FeCu4S4 (iron copper sulfide) (space group I-42m, no. 121), +1% uniaxial strain along [001] by PBEsol+DMFT => highest long-lived on-site d-electron moment in the paramagnetic (PM) phase 2.817 μB, instantaneous d-shell moment (maximum over sites) 3.018 μB
MgO2 (space group Pa-3), -3% uniaxial strain along [001] by MACE-MPA-0 (machine-learned potential) => strain energy 4.227 meV/atom, uniaxial stress (tension positive) -4.570 GPa
LiSrSb (lithium strontium antimonide) (space group P6_3/mmc, no. 194) by SevenNet-l3i5+D3(BJ) (machine-learned potential) => B_0 38 GPa
Cs2LiAg3F6 (cesium lithium silver fluoride) (space group C2, no. 5) by GGA-PBEsol (remark: without LO-TO splitting) => ω_max(Γ) 415 cm-1
As2TlO4F (space group C2/m, no. 12) by HSE => calculated lowest direct bandgap 2.375 eV
NbAsP (space group C2/m, no. 12) by LDA => enthalpy of formation -0.70 eV atom⁻¹
Ca2BeSbBi (space group Cmc21) by r²SCAN => lowest optical-branch frequency at the BZ center (negative for an imaginary mode) 55.87 cm-1, mean κ_lat (T = 300 K) 1.825 W/mK, κ_l,avg (300 K, no isotope scattering) 1.835 W/mK
intermetallic WTaAl2 (space group Cmmm, no. 65) by HSE => enthalpy of formation -0.07 eV atom⁻¹
MgZn2O3 (space group Imm2) by optB86b-vdW => ΔE (vs. P-3m1 phase) -22.90 meV/atom
BaSrMgAs2 (barium strontium magnesium arsenide) (space group Cm, no. 8) by r²SCAN => average high-frequency dielectric constant 7.732, directionally averaged long-wavelength refractive index 2.781
AsPO4 (space group Cmcm, no. 63) by DD-RSH-CAM => calculated bandgap 6.90 eV
Ca2H2O2ClBr (space group P3m1, no. 156) by AM05 => mean atomic volume 16.5 A^3/atom
intermetallic YRuAl (space group P-62m, no. 189) by GGA-PBEsol (remark: doubtful) => lattice constant a 6.856 Å, c 4.072 Å
NaAgCdSnS4 (space group I-4) by GGA-PBEsol (remark: doubtful) => ε(0) 9.2
Ag4CuNCl2 (space group Immm, no. 71) by HSE12s => calculated bandgap 1.26 eV
Al2SnSe (aluminum tin selenide) (space group I-42d, no. 122) by evGW0@r2SCAN => calculated bandgap 1.68 eV